First-principles data

Calculations on an O atom (bonded to 4 Zn; 3.01 Å from the defect) at an O vacancy (charge +2; the missing O was bonded to 4 Zn; nearest metals Zn at 2.1 Å, Zn at 2.4 Å, Zn at 2.5 Å, Zn at 2.9 Å and Ga at 3.0 Å) in amorphous ternary oxide containing gallium and zinc in a mole ratio of 1 to 2 with r2SCAN meta-GGA (remark: such values missed their lab check; a learned potential made the glass; includes a lasting rearrangement of the glass) yield a quadrupole coupling C_Q of ¹⁷O of 3.01 MHz and a field-gradient asymmetry η of 0.83. With r2SCAN ΔSCF on r2SCAN+rVV10 geometries, we obtain for a Hf atom (in C12H33HfN4; bonded to 4 N, and to 2 O of the surface) of reacted Hf(NEtMe)4 (turned into C12H33HfN4 (with H from the slab, on O)) on am-SiO2 with a surface OH concentration of 4.1 per nm² (coverage 0.69 per nm²) (remark: its lab check passed, but had no case like this; one small patch, and a learned potential made the glass; the surface is metastable, as it has a lower form; its calibration, in a metal, may not carry over; other products may be lower; less sure for a transition metal in a compound) a core-level Hf 4f7/2 binding energy (from the vacuum level of the adsorbate-free surface, calibrated to one measured line) of 20.27 eV. Calculations on the aqueous cleavage of the Si-Br bond of Si(SiH3)3-Br (a cluster model of silicon after a halogen's etch) by water (helped by NH4⁺) (3 further explicit waters, etchant at 1 mol/L, associative path) with r2SCAN-D4/SMD//B3LYP-D4 (remark: this method missed its lab check; the change with temperature is unreliable) yield a log10 of the Eyring rate per bond in s⁻¹ (80 °C, 1 mol/L of etchant) of 5.5. Calculations on the reaction CCCC* → 2 C2* on Si-terminated tetragonal WSi2(112) with rev-vdW-DF2 (remark: the saddle has no imaginary mode on a rigid slab; the surface itself rearranges) yield a C-C distance in the transition state (breaking bond) of 2.82 Å, a net Bader charge on the adsorbate in the transition state of -4.65 e and a zero-point correction to the forward barrier of -0.11 eV. Calculations on HCOO adsorbed on Ru(0001) precovered with 1.3 PhEt per nm² (1.59 nm² cell, PhEt: ethylbenzene) with rev-vdW-DF2 yield a net Bader charge on the adsorbate of -0.65 e, a work function change on adsorption of -0.09 eV and a highest harmonic wavenumber of the adsorbate of 2918 cm-1. Calculations on the etch step *Al + *OH + HF(g) + NH3(g) → *Al-F + H2O(g) + NH3(g) (HF turning OH into H2O, with NH3 as the proton's relay) on AlN(0001), with OH on three in four of the top Al atoms and H2O on the rest (1.00 nm² cell) with RPBE//r2SCAN+rVV10 (remark: not checked against measurements; the polar slab has an unscreened field; the surface is metastable, as it has a lower form) yield a reaction energy (from the separated reactants to the separated products, at the best site found) of -0.63 eV. With RPBE on r2SCAN geometries, we obtain for 1/6[11-2](111) slip in Cu in Fm-3m, No. 225 (under 3% tensile strain along the plane's normal, counting the work against that constant stress) (remark: not checked against measurements) a unstable stacking fault energy (relaxed only along the normal) of 108 mJ/m² and a fault energy after the whole slip (relaxed only along the normal) of 28.5 mJ/m². With r2SCAN meta-GGA, we obtain for CaF2 in Fm-3m, No. 225 (fluorite-type structure, in shear on (001) along [110], other stresses relaxed) a volume change (at 1.4% shear strain) of 0.0 %, a volume change (at 3.5% shear strain) of 0.1 %, a volume change (at 7% shear strain) of 0.2 %, a volume change (at 10.5% shear strain) of 0.5 %, a volume change (at 14% shear strain) of 0.8 % and a volume change (at 17.5% shear strain) of 1.3 %. Calculations on wurtzite Al0.67Sc0.33N with 8.33% Ga on the cation sublattice (stress-free, one quasi-random Al28Sc16Ga4N48 cell, uniform polarization reversal through the layered hexagonal structure) with HSE06 on r2SCAN+rVV10 geometries yield a calculated band gap (at the transition state) of 2.89 eV. Calculations on the reaction Co(cyclo[CCHCHCHCH])(CO)2* → Co(CO)2* + cyclo[CCHCHCHCH]* on Co/Si-terminated CoSi(100) with optB88-vdW//rev-vdW-DF2 (remark: this method puts whole depositions too far uphill) yield a reaction energy (each species adsorbed separately) of 0.13 eV. With r2SCAN meta-GGA, we obtain for the silicon–nitrogen complex (Si_Hf–N_i) in monoclinic HfO2 (charge +1, atom: N with 2 O at 1.42 to 1.49 Å, 1 Si at 1.80 Å and 2 Hf at 2.79 to 2.93 Å, part of the defect) a Bader charge of N (ground state) of -0.38 e. With r2SCAN+rVV10, we obtain for tris(acetylacetonato)ruthenium adsorbed on a-Si3N4 with 4.3 NH2/nm² and 4.3 NH/nm² (2.33 nm² cell) (remark: one patch of a glass that a learned potential made; the slab has a lower form) a change in the cell's dipole moment on adsorption (positive if its positive end points outward) of -0.03 e Å, a zero-point correction to the adsorption energy of 0.05 eV and a harmonic entropy of adsorption (250 °C, 1 bar) of -239 J/(mol K).